DFT results

Calculations on the reaction PF3* → PF2* + F* on Al/Ni-terminated NiAl(110) with rev-vdW-DF2 (remark: this method missed its lab check) yield a forward barrier E$_a$,fwd, referenced to the adsorbed reactant of 0.68 eV and a transition-state energy relative to the gas-phase reactant of -0.36 eV.
Calculations on cyclic CH(SiCl$_3$)CHCHCHCH adsorbed on Si-terminated Mo$_3$Si(110) with detailed balance with unit sticking on optB88-vdW//rev-vdW-DF2 (remark: the same calculation in rev-vdW-DF2 missed its lab check on binding energies) yield a log10(k$_d$/s⁻¹) for desorption at 200 °C of 9.4, a log10(k$_d$/s⁻¹) for desorption at 300 °C of 10.9 and a log10(k$_d$/s⁻¹) for desorption at 400 °C of 12.0.